unsupported 6-cation-layer ZrO2 (110) slab cleaved from the tetragonal P42/nmc phase, indexed with a = 3.6 Å, b = 3.6 Å, c = 5.2 Å, O adatoms in a peroxo configuration, 1 per 26 Å² cell on each face
functional: PBEsol on r2SCAN+rVV10 geometries
remark: not checked against measurements; it may have no barrier to the lower form; only metastable
specific surface energy (mean of both faces, relative to the crystal and free O2 at 0 K): 1.66 J m⁻²
energy above the monoclinic bulk (space group P21/c), with O2 referenced to the free molecule at 0 K: 535.4 meV per cation
ΔE per O added as peroxide (from bare film + O2, ΔE < 0 favourable): -0.272 eV
magnitude of the vacuum-level step across the film: 0.00 eV